Relaxed structures from a DFT study of In on Zn's site in MgZnSe2 (P-4m2)

They can include metastable forms and reference structures, such as a clean host or a free molecule. Learned potentials proposed many of the starting structures, and made any amorphous part.

A periodic cell (InMg12Se24Zn11, charge +1), relaxed in r2SCAN+rVV10 with forces of up to 0.20 eV/Å left:
48
Lattice="-4.0806 -8.1612 -5.8158 4.0806 -8.1612 5.8158 -8.1612 4.0806 5.8158" pbc="T T T"
Zn -6.198 -6.123 -2.878
Se -2.059 -12.254 -1.53
Se -6.118 -8.158 -1.528
Se -2.038 -8.247 -1.465
Se -6.103 -4.078 -1.538
Se -2.037 -3.996 -1.465
Mg -8.157 -8.165 0.005
Mg -4.126 -8.166 0.046
Mg -8.154 -4.125 -0.046
Mg -4.121 -4.074 0.047
Se -0.091 -14.282 1.468
Se -4.083 -10.213 1.534
Se -0.008 -10.218 1.53
Se -8.155 -6.116 1.528
Se -4.08 -6.118 1.534
Se -0.005 -6.117 1.532
Se -8.066 -2.039 1.466
Se -4.061 -2.023 1.532
Se 0.003 -2.019 1.536
Zn -6.126 -10.206 2.896
Zn -2.052 -10.192 2.905
Zn -10.194 -6.186 2.872
Zn -6.116 -6.124 2.911
Zn -2.041 -6.114 2.912
In -10.198 -2.041 2.903
Zn -2.033 -2.046 2.92
Zn -6.048 -2.039 2.953
Se -6.122 -12.241 4.281
Se -6.121 -8.168 4.281
Se -2.03 -8.159 4.274
Se 2.024 -8.15 4.283
Se -6.121 -4.084 4.291
Se -2.046 -4.08 4.287
Se -6.12 0.006 4.291
Mg -0.009 -8.154 5.815
Mg -8.168 -8.121 5.766
Mg -4.071 -8.114 5.768
Mg -4.075 -4.078 5.82
Mg -0.015 -4.078 5.815
Mg -8.114 -4.081 5.861
Mg -8.112 0.008 5.862
Se -4.089 -6.125 7.345
Se -0.022 -6.118 7.336
Se -4.085 -2.04 7.343
Zn -6.129 -6.06 8.688
Zn -2.048 -6.12 8.72
Zn -6.119 -2.039 8.717
Mg -4.087 -4.12 11.583

A periodic cell (InMg12Se24Zn11, charge -1), relaxed in r2SCAN+rVV10:
48
Lattice="-4.0806 -8.1612 -5.8158 4.0806 -8.1612 5.8158 -8.1612 4.0806 5.8158" pbc="T T T"
Zn -6.278 -6.275 -3.031
Se -6.182 -4.212 -1.773
Se -1.987 -8.022 -1.587
Se -2.067 -12.195 -1.535
Se -6.124 -8.134 -1.43
Se -2.314 -3.849 -1.233
Mg -8.126 -4.273 -0.132
Mg -0.042 -12.292 -0.008
Mg -4.074 -12.244 0.036
Mg -0.016 -8.16 -0.007
Mg -4.01 -8.022 -0.03
Mg -0.152 -4.028 0.052
Mg -4.524 -3.797 0.159
Se -7.076 -2.347 1.031
Se -0.244 -14.365 1.404
Se -0.051 -10.222 1.49
Se -4.129 -10.132 1.459
Se -0.018 -6.104 1.506
Se -4.112 -5.99 1.51
Se -8.11 -6.175 1.564
Se 0.121 -2.012 1.57
Se -3.803 -1.899 1.716
In -9.922 -1.575 2.468
Zn -6.119 -10.205 2.909
Zn -2.107 -10.213 2.867
Zn -2.058 -6.08 2.875
Zn 1.995 -6.08 2.917
Zn 1.925 -10.201 2.974
Zn -6.064 -6.154 2.956
Zn -10.118 -6.028 2.969
Zn -1.817 -2.009 3.038
Zn -5.847 -2.051 3.076
Se -2.11 -8.13 4.204
Se -6.176 -12.26 4.301
Se -6.103 -8.211 4.341
Se 1.932 -8.119 4.263
Se -2.023 -4.096 4.34
Se -6.07 -4.125 4.374
Se -6.209 -0.015 4.387
Mg -0.115 -8.214 5.81
Mg 3.974 -8.218 5.768
Mg -4.062 -8.39 5.923
Mg -4.046 -4.198 5.9
Mg -4.115 -0.061 5.868
Se -0.186 -6.157 7.31
Se -4.171 -6.265 7.401
Se -4.104 -2.109 7.376
Zn -2.142 -6.166 8.767

A periodic cell (InMg12Se24Zn11, atomic moments summing to 0.7 μB), relaxed in r2SCAN+rVV10:
48
Lattice="-4.0806 -8.1612 -5.8158 4.0806 -8.1612 5.8158 -8.1612 4.0806 5.8158" pbc="T T T"
Zn -6.229 -6.14 -2.929
Se -2.076 -12.262 -1.551
Se -6.098 -4.108 -1.56
Se -6.119 -8.147 -1.508
Se -2.037 -8.343 -1.374
Se -2.046 -3.848 -1.353
Mg -8.156 -8.163 0.011
Mg -8.128 -4.128 -0.05
Mg -4.117 -8.188 0.06
Mg -4.132 -4.038 0.059
Mg 0.036 -4.027 0.066
Se -0.242 -14.293 1.366
Se -7.89 -2.048 1.369
Se -0.004 -10.246 1.526
Se -8.139 -6.12 1.531
Se -4.08 -6.112 1.526
Se 0.006 -6.112 1.496
Se -4.108 -10.237 1.551
Se -4.019 -2 1.561
Se 0.042 -1.988 1.557
Zn -6.139 -10.224 2.928
Zn -2.049 -10.211 2.898
Zn 2.016 -10.141 2.894
Zn -10.17 -6.161 2.913
Zn -6.106 -6.128 2.92
Zn -2.021 -6.099 2.881
In -10.191 -2.004 2.883
Zn -1.989 -2.025 2.929
Zn -6.021 -2.031 2.951
Se -2.014 -8.147 4.238
Se -6.135 -12.259 4.309
Se -6.12 -8.172 4.296
Se 1.998 -8.127 4.256
Se -6.111 -4.085 4.301
Se -2.035 -4.078 4.286
Se -6.127 0.007 4.32
Mg -0.012 -8.164 5.809
Mg 4.028 -8.202 5.755
Mg -8.2 -8.141 5.752
Mg -4.037 -8.131 5.758
Mg -4.067 -4.088 5.816
Mg -0.006 -4.091 5.817
Mg -8.117 -4.111 5.865
Se -4.113 -6.132 7.334
Se -0.092 -6.131 7.331
Se -4.076 -2.048 7.336
Zn -2.096 -6.131 8.732
Zn -6.124 -2.031 8.701

A periodic cell (InMg12Se24Zn11, charge -1), relaxed in r2SCAN+rVV10:
48
Lattice="-4.0806 -8.1612 -5.8158 4.0806 -8.1612 5.8158 -8.1612 4.0806 5.8158" pbc="T T T"
Zn -6.329 -6.225 -2.896
Se -2.005 -7.939 -1.648
Se -6.116 -4.139 -1.602
Se -2.024 -12.17 -1.537
Se -6.126 -8.195 -1.453
Se -2.071 -3.81 -1.259
Mg -0.055 -8.164 -0.076
Mg -3.971 -8.12 -0.08
Mg -0.097 -0.117 -0.055
Mg -4.05 -12.251 0.002
Mg 0.009 -12.333 0.017
Mg -8.113 -4.171 -0.041
Mg -8.158 -8.203 0.058
Mg 0.027 -4.079 0.077
Mg -4.184 -4.027 0.074
Se -0.447 -14.442 1.372
Se -7.688 -2.191 1.402
Se -4.088 -10.178 1.478
Se -0.065 -10.209 1.474
Se -8.133 -6.153 1.542
Se 0.006 -6.153 1.516
Se -4.062 -6.117 1.517
Se -3.949 -1.988 1.588
Se 0.108 -2.047 1.581
In -10.203 -1.102 2.155
Zn -6.11 -10.214 2.884
Zn -2.072 -10.212 2.89
Zn 1.939 -10.145 2.911
Zn -6.088 -6.144 2.894
Zn -2.023 -6.127 2.899
Zn 2.025 -6.047 2.916
Zn -1.921 -2.035 2.93
Zn -10.131 -5.966 3.004
Zn -5.916 -2.083 3.013
Se 1.963 -8.102 4.233
Se -6.143 -12.232 4.329
Se -6.115 -8.19 4.252
Se -2.06 -8.167 4.27
Se -6.066 -4.142 4.344
Se -2.015 -4.098 4.298
Se -6.115 -0.014 4.345
Mg -4.09 -8.264 5.841
Mg -0.029 -8.156 5.825
Mg -4.036 -4.157 5.859
Se -0.178 -6.118 7.349
Se -4.137 -6.191 7.379
Se -4.09 -2.097 7.359
Zn -2.145 -6.123 8.78

A periodic cell (InMg12Se24Zn11, charge -1), relaxed in r2SCAN+rVV10:
48
Lattice="-4.0806 -8.1612 -5.8158 4.0806 -8.1612 5.8158 -8.1612 4.0806 5.8158" pbc="T T T"
Zn -6.411 -6.114 -2.77
Se -2.007 -12.118 -1.807
Se -2.05 -4.104 -1.552
Se -6.045 -8.145 -1.452
Se -6.075 -4.06 -1.484
Se -1.954 -8.218 -1.429
Mg -0.115 -16.065 0.036
Mg -4.017 -4.067 0.035
Mg -8.095 -3.977 0.036
Mg -0.056 -3.999 0.014
Mg -3.689 -12.472 0.108
Mg -3.98 -8.206 0.071
Mg -8.096 -8.111 0.074
Se -1.219 -13.988 0.946
Se -4.02 -10.303 1.53
Se -0.016 -10.197 1.479
Se 0.032 -6.072 1.49
Se -8.044 -6.032 1.534
Se -7.817 -1.967 1.529
Se 0.017 -1.862 1.454
Se -3.984 -6.12 1.567
Se -3.885 -2.034 1.585
In -10.519 -2.197 2.366
Zn -10.172 -5.975 2.793
Zn -6.046 -10.229 2.927
Zn -2.01 -10.193 2.92
Zn 1.946 -10.245 2.92
Zn -6.018 -6.09 2.946
Zn -1.936 -6.084 2.958
Zn -1.877 -2.058 2.999
Zn -5.896 -1.986 2.975
Se 2.006 -8.184 4.198
Se -6.017 -8.166 4.312
Se -1.932 -8.146 4.294
Se -5.966 -4.058 4.337
Se -6.159 -12.175 4.424
Se -1.801 -4.091 4.394
Se -6.1 0.007 4.434
Mg -8.193 -8.028 5.629
Mg -3.945 -8.13 5.842
Mg -3.902 -4.088 5.841
Mg -8.052 -4.046 5.816
Mg 0.086 -8.11 5.901
Se -3.992 -2.037 7.348
Se -4.171 -6.106 7.372
Se -0.346 -6.18 7.524
Zn -6.083 -2.037 8.672
Zn -2.289 -6.103 8.911

A periodic cell (InMg24Se48Zn23, charge +1), relaxed in r2SCAN+rVV10:
96
Lattice="0 8.1612 11.6317 8.1612 -12.2419 0 8.1612 12.2419 0" pbc="T T T"
Mg 8.17 -0.01 0.001
Mg 12.233 -0.011 0
Mg 8.168 4.086 -0.001
Mg 12.234 4.086 -0.001
Se 8.05 -10.201 1.456
Se 8.161 -6.124 1.526
Se 4.083 -2.039 1.53
Se 8.162 -2.044 1.53
Se 12.244 -2.045 1.53
Se 4.194 2.041 1.456
Se 8.181 2.039 1.516
Se 12.224 2.038 1.515
Se 4.083 6.118 1.526
Se 8.162 6.121 1.525
Se 12.243 6.121 1.526
Se 8.161 10.203 1.53
Zn 6.115 -6.115 2.903
Zn 10.202 -6.037 2.868
Zn 6.129 -2.05 2.908
Zn 10.203 -2.032 2.903
In 2.041 2.038 2.902
Zn 6.21 2.041 2.946
Zn 10.203 2.038 2.92
Zn 14.194 2.041 2.946
Zn 6.129 6.127 2.901
Zn 10.202 6.107 2.901
Zn 10.202 10.113 2.873
Zn 6.115 10.193 2.907
Se 6.12 -4.084 4.286
Se 10.202 -4.063 4.298
Se 6.12 -0.003 4.287
Se 10.202 -0.001 4.29
Se 14.285 -0.003 4.287
Se 6.121 4.084 4.286
Se 10.203 4.076 4.287
Se 14.283 4.083 4.286
Se 10.202 8.136 4.296
Se 6.121 8.158 4.285
Se 2.04 4.186 4.357
Se 10.201 12.134 4.358
Mg 8.154 -4.076 5.815
Mg 8.168 0.001 5.819
Mg 12.236 0.001 5.819
Mg 8.169 4.079 5.819
Mg 12.234 4.079 5.82
Mg 8.155 8.148 5.814
Mg 12.246 8.148 5.815
Mg 4.087 8.167 5.814
Mg 4.132 -0.012 5.866
Mg 4.133 4.095 5.865
Mg 16.269 4.094 5.865
Mg 8.109 12.231 5.866
Se 8.159 -2.04 7.34
Se 4.073 2.042 7.345
Se 8.157 2.039 7.342
Se 12.249 2.038 7.343
Se 8.163 6.115 7.341
Se 12.241 6.115 7.341
Se 4.084 10.203 7.339
Se 8.165 10.183 7.345
Se 12.239 10.182 7.347
Se 8.171 14.285 7.345
Se 8.162 -6.104 7.354
Se 4.081 6.139 7.354
Zn 6.122 -2.046 8.716
Zn 10.203 -2.04 8.705
Zn 6.122 2.044 8.726
Zn 10.203 2.045 8.713
Zn 2.041 6.119 8.729
Zn 6.13 6.118 8.723
Zn 10.202 6.115 8.723
Zn 14.274 6.117 8.723
Zn 6.121 10.196 8.715
Zn 10.202 10.195 8.732
Zn 6.122 14.286 8.726
Zn 10.203 14.284 8.743
Se 6.102 -0.003 10.093
Se 10.202 -0.005 10.098
Se 2.041 4.085 10.112
Se 6.119 4.081 10.106
Se 10.202 4.074 10.106
Se 14.285 4.08 10.106
Se 2.041 8.17 10.104
Se 6.139 8.161 10.098
Se 10.202 8.155 10.104
Se 14.265 8.159 10.098
Se 6.14 12.238 10.093
Se 10.202 12.238 10.102
Mg 8.148 0.051 11.578
Mg 4.083 4.075 11.63
Mg 8.161 4.087 11.626
Mg 12.242 4.086 11.626
Mg 4.095 8.108 11.583
Mg 16.309 8.109 11.582
Mg 4.093 12.293 11.578
Mg 8.159 16.317 11.63

A periodic cell (InMg24Se48Zn23, charge -1), relaxed in r2SCAN+rVV10:
96
Lattice="0 8.1612 11.6317 8.1612 -12.2419 0 8.1612 12.2419 0" pbc="T T T"
Mg 8.111 -8.18 0
Mg 8.123 -4.065 0.007
Mg 12.221 -4.13 0.02
Mg 12.151 -0.01 0.004
Mg 16.233 -0.035 0.003
Mg 7.969 0.125 0.049
Mg 8.115 4.045 0.009
Mg 8.135 8.135 0.005
Mg 4.092 3.925 0.087
Se 5.044 1.768 0.988
Se 7.902 -10.24 1.436
Se 8.152 -6.117 1.529
Se 4.073 -2.119 1.517
Se 12.217 -2.059 1.521
Se 8.129 -1.992 1.501
Se 12.248 2.031 1.515
Se 4.049 6.062 1.54
Se 8.13 6.099 1.535
Se 12.233 6.086 1.519
Se 8.136 10.172 1.534
Se 8.395 2.09 1.614
In 2.368 2.536 2.382
Zn 6.113 -6.148 2.91
Zn 6.114 -2.058 2.902
Zn 10.17 -1.966 2.889
Zn 6.085 6.086 2.92
Zn 10.187 6.137 2.894
Zn 6.095 10.191 2.916
Zn 10.19 10.255 2.921
Zn 10.176 -6.041 2.956
Zn 6.345 1.969 2.972
Zn 14.222 2.028 2.96
Zn 10.351 2.077 2.99
Se 2.09 0.12 4.145
Se 6.102 -4.103 4.297
Se 10.166 -3.979 4.291
Se 6.158 -0.055 4.34
Se 10.233 0.021 4.334
Se 14.278 -0.025 4.319
Se 6.076 4.03 4.297
Se 10.222 4.125 4.319
Se 14.234 4.079 4.325
Se 6.084 8.135 4.297
Se 10.182 8.18 4.274
Se 1.954 4.354 4.522
Mg 8.255 12.258 5.719
Mg 8.139 -4.089 5.832
Mg 4.038 -0.01 5.763
Mg 8.15 4.016 5.772
Mg 4.045 4.088 5.85
Mg 4.038 8.16 5.822
Mg 8.142 8.157 5.803
Mg 12.213 8.164 5.813
Mg 8.193 -0.033 5.856
Mg 12.26 -0.012 5.863
Mg 12.214 4.116 5.872
Mg 16.227 4.12 5.899
Se 4.06 2.017 7.321
Se 4.042 6.121 7.35
Se 8.202 6.062 7.254
Se 8.167 10.226 7.287
Se 12.213 10.208 7.333
Se 8.157 14.262 7.311
Se 8.094 -6.087 7.41
Se 8.148 -2.062 7.378
Se 8.168 2.02 7.353
Se 12.227 2.053 7.354
Se 12.199 6.152 7.378
Se 4.056 10.19 7.366
Zn 6.155 6.042 8.583
Zn 6.084 -2.046 8.727
Zn 6.1 2.019 8.695
Zn 1.999 6.113 8.741
Zn 6.131 10.216 8.707
Zn 10.169 10.169 8.719
Zn 6.128 14.276 8.702
Zn 10.185 14.256 8.707
Zn 10.189 -2.045 8.76
Zn 10.205 2.019 8.76
Zn 10.15 6.135 8.758
Zn 14.225 6.139 8.77
Se 6.167 8.055 9.901
Se 6.086 0.009 10.084
Se 6.11 4.06 10.068
Se 10.176 4.075 10.127
Se 14.255 4.071 10.11
Se 1.996 8.144 10.144
Se 10.084 8.161 10.144
Se 14.195 8.168 10.12
Se 10.164 12.225 10.099
Se 6.104 12.271 10.068
Se 10.178 16.293 10.104
Se 10.205 -0.017 10.154
Mg 4.157 7.945 11.466
Mg 4.074 4.025 11.608
Mg 12.209 12.215 11.617

A periodic cell (InMg12Se24Zn11, charge -1), relaxed in r2SCAN+rVV10:
48
Lattice="-4.0806 -8.1612 -5.8158 4.0806 -8.1612 5.8158 -8.1612 4.0806 5.8158" pbc="T T T"
Mg -4.126 -8.055 -5.703
Zn -6.031 -6.104 -3.005
Zn -2.108 -10.357 -2.928
Se -6.194 -4.076 -1.609
Se -2.043 -12.291 -1.459
Se -6.217 -8.112 -1.547
Se -2.264 -8.573 -1.35
Se -2.269 -3.582 -1.378
Mg -0.143 -8.075 -0.069
Mg -8.236 -4.12 -0.123
Mg -0.163 -4.045 -0.074
Mg -4.273 -3.956 0.045
Mg -0.021 -12.276 0.117
Mg -4.262 -8.182 0.069
Se -7.938 -2.011 1.179
Se -0.055 -10.109 1.474
Se -8.233 -6.098 1.494
Se -4.143 -6.063 1.493
Se -0.018 -6.05 1.502
Se -0.027 -2.043 1.498
Se -4.195 -10.206 1.59
Se -4.088 -1.948 1.575
Se 0.199 -14.257 1.681
Zn -2.063 -6.05 2.846
Zn -6.236 -10.183 2.933
Zn -2.078 -10.158 2.875
Zn 1.952 -9.962 2.858
Zn -6.191 -6.084 2.883
Zn 1.993 -6.068 2.914
Zn -6.152 -1.984 2.871
Zn -2.025 -2.001 2.902
In -9.428 -1.997 3.569
Se -2.064 -8.084 4.218
Se -6.256 -12.235 4.281
Se -6.222 -8.113 4.277
Se 2.027 -8.023 4.333
Se -6.212 -4.036 4.255
Se -2.087 -4.042 4.285
Se -6.243 0.056 4.254
Mg -4.12 -8.061 5.705
Mg -0.052 -8.129 5.788
Mg -4.158 -4.029 5.769
Mg -0.043 -4.035 5.813
Mg -4.189 0.042 5.761
Se -4.153 -6.063 7.295
Se -0.019 -6.09 7.323
Se -4.153 -1.992 7.295
Zn -2.092 -6.08 8.67

A periodic cell (InMg12Se24Zn11, charge -1), relaxed in r2SCAN+rVV10:
48
Lattice="-4.0806 -8.1612 -5.8158 4.0806 -8.1612 5.8158 -8.1612 4.0806 5.8158" pbc="T T T"
Zn -6.203 -6.123 -2.995
In -3.062 -6.139 -2.138
Se -2.019 -12.312 -1.615
Se -6.06 -8.188 -1.599
Se -6.129 -4.096 -1.546
Se -1.862 -8.557 -1.407
Se -1.863 -3.725 -1.399
Mg -8.072 -8.187 -0.068
Mg -4.007 -4.115 -0.056
Mg -4.019 -12.244 -0.043
Mg -3.988 -8.17 -0.047
Mg -8.131 -4.01 0.057
Se -0.238 -14.304 1.24
Se 0.044 -10.275 1.544
Se -4.067 -10.218 1.504
Se -8.054 -6.158 1.457
Se 0.019 -6.152 1.469
Se -4.032 -6.143 1.544
Se -4.087 -2.071 1.503
Se 0.081 -2.016 1.53
Se -8.294 -2.063 1.641
Zn -10.085 -6.241 2.815
Zn -2.015 -2.059 2.841
Zn -6.189 -2.049 2.82
Zn -6.093 -10.23 2.899
Zn -2.025 -10.225 2.894
Zn -2.001 -6.16 2.9
Zn -6.057 -6.142 2.916
Se 2.034 -8.126 4.207
Se -1.962 -4.09 4.233
Se -6.073 -12.268 4.278
Se -6.061 -8.189 4.279
Se -2.035 -8.195 4.284
Se -6.042 -4.085 4.261
Se -6.046 -0.016 4.259
Mg -8.149 -8.13 5.715
Mg -3.993 -4.084 5.747
Mg 0.028 -8.206 5.776
Mg -8.024 -4.162 5.841
Mg -8.025 0.025 5.844
Mg -4.054 -8.276 5.878
Se -4.037 -6.119 7.257
Se -0.071 -6.14 7.274
Se -4.026 -2.057 7.291
Zn -6.049 -6.039 8.643
Zn -6.09 -2.059 8.646
Zn -2.056 -6.136 8.707
Mg -4.085 -4.161 11.523

A periodic cell (InMg12Se24Zn11, charge +1), relaxed in HSE06:
48
Lattice="-4.0806 -8.1612 -5.8158 4.0806 -8.1612 5.8158 -8.1612 4.0806 5.8158" pbc="T T T"
Zn -6.198 -6.125 -2.87
Se -2.059 -12.253 -1.523
Se -6.123 -8.163 -1.516
Se -6.108 -4.075 -1.528
Se -2.039 -8.26 -1.447
Se -2.037 -3.982 -1.449
Mg -4.132 -8.165 0.049
Mg -8.159 -4.13 -0.045
Mg -4.126 -4.078 0.051
Se -0.103 -14.282 1.447
Se -4.086 -10.214 1.525
Se -0.01 -10.215 1.522
Se -8.153 -6.121 1.518
Se -4.077 -6.121 1.534
Se -0.002 -6.118 1.529
Se -8.051 -2.039 1.451
Se -4.065 -2.025 1.522
Se -0.004 -2.024 1.527
Zn -6.129 -10.205 2.895
Zn -2.054 -10.192 2.905
Zn -10.195 -6.188 2.865
Zn -6.118 -6.123 2.91
Zn -2.037 -6.113 2.917
In -10.198 -2.041 2.904
Zn -2.038 -2.047 2.923
Zn -6.044 -2.037 2.962
Se -6.12 -12.24 4.283
Se -6.121 -8.166 4.282
Se -2.032 -8.16 4.286
Se 2.024 -8.15 4.292
Se -6.119 -4.087 4.298
Se -2.048 -4.079 4.298
Se -6.118 0.011 4.299
Mg -0.009 -8.153 5.816
Mg -8.165 -8.116 5.761
Mg -4.076 -8.109 5.767
Mg -4.078 -4.075 5.818
Mg -0.016 -4.078 5.814
Mg -4.079 -0.006 5.821
Mg -8.107 -4.079 5.861
Mg -8.106 0.005 5.863
Se -4.082 -6.12 7.332
Se -0.017 -6.117 7.33
Se -4.083 -2.04 7.332
Zn -6.124 -6.054 8.68
Zn -2.047 -6.119 8.719
Zn -6.114 -2.04 8.714
Mg -4.084 -4.126 11.579

A periodic cell (InMg12Se24Zn11, charge -1), relaxed in HSE06:
48
Lattice="-4.0806 -8.1612 -5.8158 4.0806 -8.1612 5.8158 -8.1612 4.0806 5.8158" pbc="T T T"
Zn -6.275 -6.266 -3.024
Se -6.18 -4.197 -1.758
Se -1.992 -8.006 -1.589
Se -2.062 -12.193 -1.532
Se -6.12 -8.136 -1.429
Se -2.32 -3.858 -1.224
Mg -8.124 -4.275 -0.127
Mg -0.039 -12.295 -0.007
Mg -4.069 -12.24 0.037
Mg -0.025 -8.158 -0.008
Mg -4.005 -8.025 -0.029
Mg -0.152 -4.029 0.048
Mg -4.525 -3.799 0.167
Se -7.081 -2.337 1.018
Se -0.241 -14.371 1.399
Se -0.038 -10.223 1.479
Se -4.131 -10.131 1.46
Se -0.026 -6.103 1.503
Se -4.108 -5.992 1.501
Se -8.109 -6.181 1.563
Se 0.122 -2.011 1.561
Se -3.822 -1.893 1.707
In -9.915 -1.568 2.459
Zn -6.123 -10.203 2.913
Zn -2.099 -10.21 2.859
Zn -2.064 -6.088 2.887
Zn 1.996 -6.078 2.912
Zn 1.929 -10.209 2.978
Zn -6.061 -6.158 2.957
Zn -10.12 -6.02 2.971
Zn -1.822 -2.013 3.03
Zn -5.859 -2.056 3.075
Se -2.114 -8.145 4.224
Se -6.17 -12.262 4.306
Se 1.935 -8.119 4.264
Se -2.022 -4.095 4.347
Se -6.103 -8.209 4.351
Se -6.073 -4.132 4.388
Se -6.207 -0.013 4.39
Mg -0.11 -8.209 5.806
Mg 3.978 -8.22 5.761
Mg -4.065 -8.387 5.925
Mg -4.045 -4.203 5.902
Mg -4.114 -0.061 5.866
Se -0.185 -6.155 7.303
Se -4.174 -6.27 7.393
Se -4.102 -2.109 7.365
Zn -2.146 -6.166 8.763

A periodic cell (InMg12Se24Zn11, net moment 1 μB), relaxed in HSE06:
48
Lattice="-4.0806 -8.1612 -5.8158 4.0806 -8.1612 5.8158 -8.1612 4.0806 5.8158" pbc="T T T"
Zn -6.214 -6.142 -2.927
Se -6.095 -4.11 -1.555
Se -2.075 -12.267 -1.55
Se -6.115 -8.15 -1.504
Se -2.033 -8.342 -1.374
Se -2.042 -3.875 -1.364
Mg -8.156 -8.161 0.008
Mg -8.128 -4.12 -0.049
Mg -4.111 -8.187 0.059
Mg -4.126 -4.038 0.055
Mg 0.034 -4.034 0.059
Se -0.221 -14.294 1.373
Se -7.917 -2.044 1.375
Se 0.002 -10.248 1.525
Se -8.143 -6.118 1.524
Se -4.079 -6.11 1.521
Se 0.006 -6.115 1.492
Se -4.107 -10.234 1.552
Se -4.023 -2.001 1.556
Se 0.04 -1.993 1.552
Zn -6.137 -10.216 2.928
Zn -2.044 -10.213 2.9
Zn 2.02 -10.156 2.897
Zn -10.173 -6.162 2.911
Zn -6.109 -6.118 2.915
Zn -2.022 -6.101 2.882
In -10.195 -2.024 2.892
Zn -6.032 -2.024 2.94
Zn -1.992 -2.027 2.929
Se -2.016 -8.147 4.242
Se -6.133 -12.254 4.312
Se -6.12 -8.163 4.297
Se 2 -8.135 4.258
Se -6.111 -4.077 4.301
Se -2.035 -4.079 4.291
Se -6.126 0.01 4.319
Mg -0.012 -8.16 5.809
Mg 4.03 -8.199 5.759
Mg -8.198 -8.145 5.756
Mg -4.04 -8.131 5.761
Mg -4.069 -4.084 5.815
Mg -0.006 -4.089 5.819
Mg -8.115 -4.113 5.862
Se -4.11 -6.129 7.328
Se -0.084 -6.128 7.331
Se -4.076 -2.044 7.33
Zn -2.092 -6.125 8.731
Zn -6.122 -2.038 8.701

A periodic cell (InMg12Se24Zn11, charge +1), relaxed in DD-RSH-CAM:
48
Lattice="-4.0806 -8.1612 -5.8158 4.0806 -8.1612 5.8158 -8.1612 4.0806 5.8158" pbc="T T T"
Zn -6.19 -6.124 -2.872
Se -2.057 -12.25 -1.507
Se -6.121 -8.162 -1.502
Se -6.109 -4.075 -1.512
Se -2.039 -8.238 -1.448
Se -2.037 -4.004 -1.449
Mg -4.128 -8.164 0.044
Mg -8.16 -4.126 -0.041
Mg -4.122 -4.08 0.046
Se -0.08 -14.282 1.448
Se -4.085 -10.212 1.508
Se -0.01 -10.214 1.506
Se -8.153 -6.12 1.504
Se -4.076 -6.121 1.517
Se -0.003 -6.118 1.512
Se -8.073 -2.039 1.451
Se -4.067 -2.027 1.506
Se -0.004 -2.025 1.511
Zn -6.129 -10.205 2.895
Zn -2.054 -10.192 2.905
Zn -10.195 -6.181 2.868
Zn -6.117 -6.123 2.91
Zn -2.038 -6.114 2.917
In -10.198 -2.041 2.904
Zn -2.039 -2.046 2.922
Zn -6.05 -2.037 2.959
Se -6.12 -12.24 4.301
Se -6.121 -8.167 4.298
Se -2.033 -8.161 4.302
Se 2.026 -8.153 4.308
Se -6.12 -4.086 4.311
Se -2.047 -4.079 4.312
Se -6.119 0.011 4.314
Mg -0.008 -8.153 5.817
Mg -8.164 -8.12 5.766
Mg -4.078 -8.114 5.771
Mg -4.078 -4.076 5.818
Mg -0.015 -4.079 5.814
Mg -4.078 -0.005 5.82
Mg -8.112 -4.079 5.856
Mg -8.111 0.004 5.858
Se -4.083 -6.121 7.318
Se -0.014 -6.117 7.316
Se -4.084 -2.04 7.317
Zn -6.125 -6.061 8.683
Zn -2.046 -6.118 8.719
Zn -6.115 -2.04 8.715
Mg -4.082 -4.122 11.584

A periodic cell (InMg12Se24Zn11, charge -1), relaxed in DD-RSH-CAM:
48
Lattice="-4.0806 -8.1612 -5.8158 4.0806 -8.1612 5.8158 -8.1612 4.0806 5.8158" pbc="T T T"
Zn -6.269 -6.274 -3.026
Se -6.177 -4.204 -1.752
Se -1.994 -7.986 -1.584
Se -2.062 -12.19 -1.518
Se -6.121 -8.14 -1.411
Se -2.323 -3.877 -1.219
Mg -8.121 -4.277 -0.129
Mg -0.037 -12.296 -0.004
Mg -4.069 -12.238 0.038
Mg -0.028 -8.155 -0.012
Mg -4.004 -8.02 -0.03
Mg -0.156 -4.032 0.044
Mg -4.525 -3.798 0.163
Se -7.093 -2.345 1.018
Se -0.225 -14.372 1.394
Se -4.128 -10.127 1.443
Se -0.039 -10.221 1.464
Se -8.111 -6.181 1.548
Se -0.027 -6.104 1.488
Se -4.111 -5.988 1.486
Se 0.123 -2.013 1.543
Se -3.824 -1.889 1.693
In -9.917 -1.567 2.468
Zn -6.121 -10.203 2.912
Zn -2.099 -10.209 2.861
Zn -2.066 -6.086 2.885
Zn 1.996 -6.078 2.912
Zn 1.93 -10.217 2.976
Zn -6.062 -6.16 2.957
Zn -10.121 -6.012 2.972
Zn -1.821 -2.013 3.03
Zn -5.863 -2.055 3.078
Se -2.115 -8.142 4.239
Se -6.168 -12.261 4.322
Se 1.936 -8.123 4.275
Se -6.101 -8.211 4.368
Se -6.075 -4.134 4.402
Se -2.024 -4.095 4.362
Se -6.208 -0.01 4.407
Mg -0.109 -8.205 5.805
Mg 3.979 -8.219 5.763
Mg -4.066 -8.392 5.932
Mg -4.046 -4.202 5.902
Mg -4.115 -0.06 5.868
Se -0.181 -6.152 7.289
Se -4.172 -6.269 7.377
Se -4.101 -2.11 7.351
Zn -2.145 -6.164 8.763
